- free-standing Hf$_{0.5}$Zr$_{0.5}$O$_{2}$ slab (parent phase: polar orthorhombic Pca21, orientation: (011), cation layers: 6), polar axis [001], Hf planes alternating with Zr planes, adsorbed F⁻ (positive face) and F on O sites (negative face), each at a coverage of 1 per 37 Å²: one-shot HSE06 on r2SCAN+rVV10 orbitals and geometries (remark: not checked against measurements; the k-mesh can miss a band edge) electron affinity from the bulk CBM at the positive polar surface 3.49 eV, χ (bulk CBM, P⁻ surface) 1.60 eV
- free-standing ZrO$_{2}$ slab (parent phase: polar orthorhombic Pca21, orientation: (111), cation layers: 5), uncapped clean surfaces, c-axis polar: r2SCAN+rVV10 (remark: not checked against measurements; the k-mesh can miss a band edge) electron affinity from the bulk CBM at the positive polar surface 2.34 eV, χ (bulk CBM, P⁻ surface) 3.78 eV
- free-standing HfO$_{2}$ slab (parent phase: polar orthorhombic Pca21, orientation: (100), cation layers: 6), polar along c, 1 × (2 N in place of 3 O) on each face of the 25 Å² cell: r2SCAN+rVV10 (remark: not checked against measurements; the k-mesh can miss a band edge) electron affinity from the bulk CBM, averaged over both surfaces 2.87 eV